Simulation summary

Ca2Fe2P2N [C2/m] | r²SCAN | modulus of rigidity (G): 48.5 GPa | modulus of elasticity in tension: 120 GPa | Poisson coefficient: 0.24 | theoretical density: 3.86 g/cm^3 | inverse volume compressibility: 75.3 GPa | universal anisotropy index (5G_V/GR + KV/KR − 6): 0.37
PuIr3B2 [P6/mmm] | r²SCAN | lightness (L*): 73 | CIE 1976 a* coordinate: 2 | CIE 1976 b* coordinate: 0.00 | metric chroma C*ab: 2
Ni8Ga2Sb [C2/m] | r²SCAN | unscreened intraband plasma energy: 4.39 eV | minimum unscreened ħω_p over polarizations: 4.20 eV | lowest plasmon energy: 17.48 eV | localized surface plasmon resonance quality factor −ε1/ε2 at 633 nm: 0.45 | solar-weighted absorptance of an optically thick sample: 38 % | visible light transmittance of a 10 nm film: 32 %
Mg4PtCu2 [R-3m] | r²SCAN | C11: 121 GPa | C12: 63.5 GPa | C13: 40.2 GPa | C33: 110 GPa | C44: 38.2 GPa | C14: -4.1 GPa
AcAlPuO6 [P312] | r²SCAN+U | calculated lowest direct bandgap: 1.32 eV | calculated band-gap energy (incl. SOC): 0.88 eV
NiRuIr3 [P21/m] | r²SCAN | resistivity–mean free path product along the worst axis: 11.9 ×10⁻¹⁶ Ω m² | transport spin polarization: -16 %
Ge2As2Se5 [P-3m1] | r²SCAN+rVV10 | bulk modulus B: 45 GPa
NaTlUS3 [P2_1/m] | r²SCAN+rVV10 | average Bader volume of Na: 9.8 Å^3 | average Bader volume of Tl: 29.0 Å^3 | average Bader volume of U: 19.9 Å^3 | average Bader volume of S: 30.6 Å^3
BaSr2O3 [P-3m1] | r²SCAN | average Bader charge of Ba: 1.46 e | average Bader charge of Sr: 1.54 e | average Bader charge of O: -1.51 e
Ca2YbSbBr3 [P4/mmm] | r²SCAN+rVV10 | CBM effective mass: 0.40 m_0
Ca2MgFeO6 [C2/m] | r²SCAN+U | partial DOS of Ca 3d states at EF per eV and Ca atom: 0.060 | partial DOS of Fe 3d states at EF per eV and Fe atom: 0.025 | partial DOS of O 2p states at EF per eV and O atom: 0.64
ScZr2Ni2 [C2/m] | r²SCAN | bulk modulus B: 110 GPa